{"compound": "monoclinic La₆SbAs₂P₃", "space_group": "C2/m, no. 12", "method": "r²SCAN+rVV10", "elastic constant C46 [GPa]": -8.9}
{"compound": "fibrous red elemental phosphorus", "method": "r²SCAN+rVV10", "elastic constant C11 [GPa]": 29.8, "elastic constant C12 [GPa]": 27.7, "elastic constant C13 [GPa]": 5.8, "elastic constant C22 [GPa]": 118, "elastic constant C23 [GPa]": 6.9, "elastic constant C33 [GPa]": 28.8}
{"compound": "C26H8F2N4S4", "space_group": "P-1", "method": "r²SCAN+rVV10", "elastic constant C45 [GPa]": -3.7, "elastic constant C46 [GPa]": 3.0, "elastic constant C56 [GPa]": -2.4}
{"compound": "monoclinic Cu₂HgSnTeS₃", "space_group": "Cm, no. 8", "method": "DFT-r2SCAN", "elastic constant C44 [GPa]": 28.5, "elastic constant C55 [GPa]": 32.5, "elastic constant C66 [GPa]": 14.1, "elastic constant C15 [GPa]": -0.9, "elastic constant C25 [GPa]": -0.1, "elastic constant C35 [GPa]": -0.2}
{"compound": "monoclinic Ba₂TiTe₄", "space_group": "P2₁/m, no. 11", "method": "r²SCAN+rVV10", "elastic constant C46 [GPa]": -3.0}
{"compound": "Mg10FeO11", "space_group": "P-1", "method": "r²SCAN+U", "elastic constant C11 [GPa]": 342, "elastic constant C12 [GPa]": 77.2, "elastic constant C13 [GPa]": 80.6, "elastic constant C22 [GPa]": 324, "elastic constant C23 [GPa]": 95.9, "elastic constant C33 [GPa]": 337}
{"compound": "triclinic C₁₆H₂₀AuN₄NaO₄S₆", "space_group": "P1̄, no. 2", "method": "r²SCAN+rVV10", "elastic constant C24 [GPa]": -11.9, "elastic constant C25 [GPa]": -0.6, "elastic constant C26 [GPa]": 7.0, "elastic constant C34 [GPa]": -0.1, "elastic constant C35 [GPa]": -0.3, "elastic constant C36 [GPa]": -1.3}
{"compound": "trigonal rubidium hexafluoroplatinate(IV)", "space_group": "P3̄m1, no. 164", "method": "DFT-r2SCAN", "elastic constant C11 [GPa]": 56.0, "elastic constant C12 [GPa]": 21.1, "elastic constant C13 [GPa]": 18.6, "elastic constant C33 [GPa]": 40.8, "elastic constant C44 [GPa]": 13.9, "elastic constant C14 [GPa]": -3.0}
{"compound": "tetragonal LaAgIn₅", "space_group": "P4/mmm, no. 123", "method": "DFT-r2SCAN", "elastic constant C11 [GPa]": 94.0, "elastic constant C12 [GPa]": 26.2, "elastic constant C13 [GPa]": 44.0, "elastic constant C33 [GPa]": 88.3, "elastic constant C44 [GPa]": 20.1, "elastic constant C66 [GPa]": 26.1}
{"compound": "tetragonal Ba₃Pd₂O₇", "space_group": "I4/mmm, no. 139", "method": "DFT-r2SCAN", "elastic constant C11 [GPa]": 204, "elastic constant C12 [GPa]": 85.5, "elastic constant C13 [GPa]": 64.8, "elastic constant C33 [GPa]": 214, "elastic constant C44 [GPa]": 46.5, "elastic constant C66 [GPa]": 65.1}
{"compound": "Mg4NiO5", "space_group": "C2/m", "method": "r²SCAN+U", "elastic constant C46 [GPa]": 11.1}
{"compound": "monoclinic Ca₂PdSn₃", "space_group": "Cm, no. 8", "method": "DFT-r2SCAN", "elastic constant C44 [GPa]": 27.0, "elastic constant C55 [GPa]": 26.9, "elastic constant C66 [GPa]": 27.5, "elastic constant C15 [GPa]": 4.4, "elastic constant C25 [GPa]": 11.3, "elastic constant C35 [GPa]": 4.3}
{"compound": "monoclinic Mn₃Al₄Si₂", "space_group": "C2, no. 5", "method": "DFT-r2SCAN", "elastic constant C46 [GPa]": 3.2}
{"compound": "tetragonal Mn₂VO₆", "space_group": "P4₂/mnm, no. 136", "method": "r²SCAN+U", "elastic constant C11 [GPa]": 302, "elastic constant C12 [GPa]": 205, "elastic constant C13 [GPa]": 166, "elastic constant C33 [GPa]": 499, "elastic constant C44 [GPa]": 150, "elastic constant C66 [GPa]": 237}
{"compound": "monoclinic YBi₃Cr₄O₁₂", "space_group": "Pm, no. 6", "method": "r²SCAN+U", "elastic constant C44 [GPa]": 104, "elastic constant C55 [GPa]": 103, "elastic constant C66 [GPa]": 87.1, "elastic constant C15 [GPa]": 3.7, "elastic constant C25 [GPa]": -0.9, "elastic constant C35 [GPa]": -0.6}
{"compound": "triclinic MgVO(PO₄)", "space_group": "P1̄, no. 2", "method": "r²SCAN+U", "elastic constant C44 [GPa]": 77.9, "elastic constant C55 [GPa]": 78.0, "elastic constant C66 [GPa]": 74.5, "elastic constant C14 [GPa]": 17.6, "elastic constant C15 [GPa]": 2.2, "elastic constant C16 [GPa]": -16.1}